Computed values

DFT-PBE predicts that the cobalt nickel silicide Co2NiSi6 [I4/mmm, #139] ((110) biaxial strain, ε_∥ = +1.6%, ε_⊥ = 0) has a near-Fermi-level density of states (DOS, window half-width ≈ 0.2 eV) of 0.282 states/eV per atom, a total energy per atom referenced to zero strain of 7.224 meV per atom and a half-trace of the in-plane stress tensor (compression negative) of 5.470 GPa.